DFT results

DD-PBE0 on HSE06 geometries gives As on N's site next to Ca on Ga's site in wurtzite GaN (space group P63mc) (charge 0, spin 1/2, about C3v symmetry, nucleus: Ga with 4 N at 1.92 to 2.02 Å, 5.06 Å from the atom with the most spin, mean of 3 alike) (remark: the isotropic part lacks core polarization) an isotropic hf interaction constant a of ⁶⁹Ga of -4.84 MHz and an anisotropic part (A∥ − a_iso)/2 of the ⁶⁹Ga hyperfine interaction of 1.08 MHz.